DFT results

Q: What does DFT (r2SCAN) give for CaZrTaIr$_{2}$ in I-4m2, No. 119?
A: The ρλ along the worst axis is 20.1 ×10⁻¹⁶ Ω m².

Q: What does DFT (r2SCAN) give for ZrPd9Au2 in P4/mmm?
A: The ρλ along the worst axis is 14.7 ×10⁻¹⁶ Ω m².

Q: What does DFT (r2SCAN) give for YHfNi$_{10}$ in Pmmm, No. 47?
A: The ρλ along the worst axis is 15.1 ×10⁻¹⁶ Ω m² and the transport spin polarization P$_{t}$ is 13 %.

Q: What does DFT (r2SCAN) give for Dy$_{2}$Ir$_{3}$Ge$_{5}$ in Ibam, No. 72?
A: The ρλ along the worst axis is 34.5 ×10⁻¹⁶ Ω m².

Q: What does DFT (r2SCAN) give for Au$_{6}$ZnAl in P-6m2, No. 187?
A: The ρλ along the worst axis is 12.5 ×10⁻¹⁶ Ω m².

Task: estimate the DFT (r2SCAN) result for HfNiP$_{2}$ in P4/nmm, No. 129.
Answer: ρλ along the worst axis 45.5 ×10⁻¹⁶ Ω m²

Task: estimate the DFT (r2SCAN) result for SrMg$_{5}$Sn$_{2}$ in Immm, No. 71.
Answer: ρλ along the worst axis 52.0 ×10⁻¹⁶ Ω m²

Q: What does DFT (r2SCAN) give for HfNbMo in I4mm, No. 107?
A: The ρλ along the worst axis is 14.3 ×10⁻¹⁶ Ω m².

Task: estimate the DFT (r2SCAN) result for Pd2Pt4Au in C2/m.
Answer: ρλ along the worst axis 10.4 ×10⁻¹⁶ Ω m²

Task: estimate the DFT (r2SCAN) result for La$_{3}$HfP$_{4}$ in Cmmm, No. 65.
Answer: ρλ along the worst axis 27.5 ×10⁻¹⁶ Ω m²

Q: What does DFT (r2SCAN) give for HfZrAl2 in P4/mmm?
A: The ρλ along the worst axis is 12.0 ×10⁻¹⁶ Ω m².

Task: estimate the DFT (r2SCAN) result for NiPt5Zn6 in P2/m.
Answer: ρλ along the worst axis 14.4 ×10⁻¹⁶ Ω m²

Task: estimate the DFT (r2SCAN) result for Sr$_{2}$PdCu$_{3}$Ga$_{4}$ in P-4m2, No. 115.
Answer: ρλ along the worst axis 23.4 ×10⁻¹⁶ Ω m²

Q: What does DFT (r2SCAN) give for Ba$_{2}$Pd$_{6}$PtGe in C2/m, No. 12?
A: The ρλ along the worst axis is 50.4 ×10⁻¹⁶ Ω m².

Q: What does DFT (r2SCAN) give for CrFeGe2 in P21?
A: The ρλ along the worst axis is 39.2 ×10⁻¹⁶ Ω m² and the transport spin polarization P$_{t}$ is -87 %.

Q: What does DFT (r2SCAN) give for YScS in Pmmn, No. 59?
A: The ρλ along the worst axis is 44.3 ×10⁻¹⁶ Ω m².

Task: estimate the DFT (r2SCAN) result for Sr$_{3}$Pd$_{3}$Sb in Cmcm, No. 63.
Answer: ρλ along the worst axis 45.2 ×10⁻¹⁶ Ω m²

Q: What does DFT (r2SCAN) give for BaMg$_{4}$Ge$_{3}$ in P4/mmm, No. 123?
A: The ρλ along the worst axis is 192 ×10⁻¹⁶ Ω m².

Task: estimate the DFT (r2SCAN) result for Ni$_{8}$InSn$_{2}$ in Immm, No. 71.
Answer: ρλ along the worst axis 14.3 ×10⁻¹⁶ Ω m² and transport spin polarization P$_{t}$ 15 %

Q: What does DFT (r2SCAN) give for LuPdZn in P-62m, No. 189?
A: The ρλ along the worst axis is 20.3 ×10⁻¹⁶ Ω m².

Q: What does DFT (r2SCAN) give for Hf$_{6}$RuIr$_{5}$ in P2/m, No. 10?
A: The ρλ along the worst axis is 21.0 ×10⁻¹⁶ Ω m².

Task: estimate the DFT (r2SCAN) result for V$_{2}$Ni$_{5}$Pt$_{5}$ in C2/m, No. 12.
Answer: ρλ along the worst axis 17.7 ×10⁻¹⁶ Ω m² and transport spin polarization P$_{t}$ 6 %

Q: What does DFT (r2SCAN) give for Ni3Pt2Cu3 in Pmmm?
A: The ρλ along the worst axis is 10.3 ×10⁻¹⁶ Ω m² and the transport spin polarization P$_{t}$ is 55 %.

Task: estimate the DFT (r2SCAN) result for CrRhP in Pnma, No. 62.
Answer: ρλ along the worst axis 239 ×10⁻¹⁶ Ω m²